Relaxed structures from a DFT study of the aqueous equilibrium [Sn(C6H5O2)(H2O)2]⁺ ⇌ [Sn(C6H4O2)(H2O)2] + H⁺; ligand, in any protonation state: catecholate

They can include metastable forms and fragments. Learned potentials proposed many of the starting structures.

A dissolved species (6 C, 11 H, 5 O and 1 Sn atoms, charge +1, singlet), relaxed in B3LYP-D4 in a continuum of water:
23
pbc="F F F"
Sn -1.433 -0.55 -2.405
O 0.348 -0.885 -1.368
C 0.717 -0.721 -0.084
C 0.938 -1.827 0.754
C 1.374 -1.662 2.073
C 1.595 -0.379 2.583
C 1.368 0.737 1.769
C 0.931 0.569 0.455
O 0.662 1.649 -0.365
H 0.771 -2.825 0.341
H 1.543 -2.541 2.701
H 1.938 -0.239 3.61
H 1.526 1.75 2.148
O -2.38 -1.865 -0.501
O -1.997 1.156 -0.883
O 0.064 1.339 -3.175
H 0.918 2.479 0.069
H -3.31 -1.652 -0.317
H -1.916 -1.727 0.343
H -1.16 1.604 -0.618
H -2.561 1.844 -1.276
H -0.406 2.116 -3.521
H 0.47 1.63 -2.333

A dissolved species (6 C, 9 H, 4 O and 1 Sn atoms, charge +1, singlet), relaxed in B3LYP-D4 in a continuum of water:
20
pbc="F F F"
Sn -1.208 -2.329 -0.396
O -1.312 -0.395 0.423
C -0.584 0.652 -0.008
C -0.681 1.916 0.592
C 0.094 2.986 0.127
C 0.977 2.81 -0.943
C 1.086 1.555 -1.556
C 0.31 0.499 -1.089
O 0.336 -0.768 -1.633
H -1.372 2.045 1.428
H 0.004 3.963 0.608
H 1.582 3.644 -1.306
H 1.766 1.389 -2.397
O -2.019 -2.802 1.841
O 0.868 -2.564 0.754
H 0.976 -0.869 -2.357
H -1.597 -2.271 2.54
H -1.933 -3.728 2.126
H 1.083 -3.476 1.019
H 1.626 -2.257 0.226

A dissolved species (6 C, 13 H, 6 O and 1 Sn atoms, charge +1, singlet), relaxed in B3LYP-D4 in a continuum of water:
26
pbc="F F F"
Sn 1.923 0.333 0.719
O -0.591 1.365 0.107
C -1.342 0.712 -0.845
C -1.565 1.259 -2.11
C -2.349 0.579 -3.047
C -2.906 -0.659 -2.712
C -2.672 -1.212 -1.45
C -1.887 -0.544 -0.5
O -1.72 -1.103 0.725
H -1.125 2.232 -2.345
H -2.522 1.02 -4.031
H -3.521 -1.202 -3.434
H -3.098 -2.18 -1.175
O 0.508 -0.554 1.973
O 1.636 2.195 2.331
O 2.548 -2.151 0.416
O 3.52 -0.149 2.467
H -0.387 2.266 -0.193
H -0.876 -0.814 1.196
H 0.823 -1.379 2.375
H 0.799 2.105 2.818
H 1.599 3.074 1.918
H 3.212 -2.29 -0.28
H 1.777 -2.669 0.131
H 4.151 -0.849 2.225
H 4.064 0.616 2.721

A dissolved species (6 C, 7 H, 3 O and 1 Sn atoms, charge +1, singlet), relaxed in B3LYP-D4 in a continuum of water:
17
pbc="F F F"
Sn -1.54 0.569 -2.732
O -1.442 1.317 -0.78
C -0.455 0.909 0.044
C -0.436 1.211 1.412
C 0.612 0.752 2.219
C 1.652 -0.011 1.676
C 1.653 -0.317 0.309
C 0.608 0.145 -0.479
O 0.515 -0.084 -1.847
H -1.253 1.803 1.831
H 0.611 0.992 3.285
H 2.465 -0.371 2.311
H 2.452 -0.91 -0.144
O -2.324 -1.392 -1.739
H -1.913 -1.641 -0.892
H -2.313 -2.193 -2.293
H 1.107 -0.781 -2.18

A dissolved species with 12 outer waters (6 C, 33 H, 16 O and 1 Sn atoms, charge +1, singlet), relaxed in B3LYP-D4 in a continuum of water:
56
pbc="F F F"
Sn -1.03 -0.939 -2.241
O -1.153 1.059 -1.456
C -0.331 2.04 -1.884
C -0.296 3.296 -1.262
C 0.609 4.274 -1.69
C 1.489 4.012 -2.745
C 1.454 2.767 -3.389
C 0.547 1.797 -2.963
O 0.438 0.561 -3.544
H -0.977 3.488 -0.43
H 0.627 5.246 -1.19
H 2.198 4.773 -3.077
H 2.123 2.545 -4.223
O -2.145 -1.369 -0.115
O 0.934 -1.237 -1.104
H 1.28 0.252 -4.024
H -1.809 -0.743 0.564
H -2.004 -2.277 0.255
H 0.896 -1.855 -0.318
H 1.457 -0.417 -0.825
O -2.224 -2.442 3.457
H -2.251 -2.774 4.367
H -1.396 -1.9 3.379
O 0.023 -1.008 2.859
H -0.371 -0.329 2.264
H 0.422 -1.666 2.245
O 2.536 -0.401 -4.702
H 3.305 0.189 -4.679
H 2.743 -1.138 -4.068
O 1.317 2.122 1.658
H 1.662 1.654 2.453
H 0.394 1.791 1.57
O -1.718 -3.756 1.131
H -1.988 -3.483 2.043
H -2.172 -4.59 0.936
O 0.834 -2.883 0.983
H 1.551 -3.526 1.09
H -0.013 -3.393 0.997
O -1.16 0.911 1.234
H -1.203 1.072 0.256
H -1.998 1.261 1.626
O -4.254 -1.075 2.146
H -3.961 -1.223 1.231
H -3.586 -1.561 2.684
O -3.51 1.553 2.466
H -3.871 0.635 2.372
H -4.133 2.121 1.987
O 2.425 0.818 -0.436
H 2.418 1.434 -1.185
H 2.036 1.332 0.323
O 2.835 -2.34 -2.836
H 2.138 -2.029 -2.214
H 2.533 -3.209 -3.142
O 2.057 0.555 3.863
H 1.37 -0.096 3.573
H 2.904 0.103 3.73

A dissolved species with 12 outer waters (6 C, 35 H, 17 O and 1 Sn atoms, charge +1, singlet), relaxed in B3LYP-D4 in a continuum of water:
59
pbc="F F F"
Sn -1.23 -2.301 -1.042
O 0.768 -2.419 -0.369
C 1.228 -2.379 0.903
C 1.502 -3.555 1.617
C 1.997 -3.508 2.924
C 2.227 -2.273 3.538
C 1.96 -1.087 2.841
C 1.464 -1.136 1.535
O 1.16 -0.002 0.832
H 1.312 -4.511 1.123
H 2.201 -4.437 3.461
H 2.613 -2.224 4.559
H 2.132 -0.115 3.308
O -1.802 -2.98 1.194
O -1.366 -0.18 -0.085
O -0.233 -0.684 -2.874
H 1.461 0.849 1.293
H -2.746 -3.196 1.268
H -1.585 -2.417 1.997
H -0.44 0.044 0.197
H -1.628 0.455 -0.821
H -0.92 0.023 -2.884
H 0.569 -0.243 -2.491
O 1.906 2.294 1.769
H 2.179 2.66 0.898
H 1.032 2.708 1.962
O 1.109 -2.443 -4.519
H 0.496 -1.826 -4.057
H 0.635 -3.288 -4.552
O 2.431 2.987 -0.894
H 3.202 3.46 -1.242
H 2.431 2.102 -1.329
O -0.027 4.267 -0.428
H -0.301 3.897 0.44
H 0.824 3.826 -0.638
O -2.178 0.908 2.319
H -2.087 0.528 1.415
H -3.128 1.058 2.446
O 2.793 -2.274 -2.239
H 2.31 -2.408 -3.083
H 2.092 -2.396 -1.555
O 2.026 0.384 -1.742
H 2.548 -0.409 -2
H 1.742 0.183 -0.82
O -1.918 3.861 -2.312
H -1.568 4.196 -3.152
H -1.203 4.034 -1.642
O -2.137 1.167 -2.21
H -3.075 0.905 -2.363
H -2.084 2.155 -2.29
O -1.29 -1.516 3.361
H -0.324 -1.444 3.449
H -1.589 -0.612 3.108
O -0.674 3.212 2.097
H -1.258 2.422 2.215
H -0.929 3.838 2.792
O -4.713 0.259 -2.593
H -5.228 0.259 -1.77
H -4.689 -0.672 -2.863
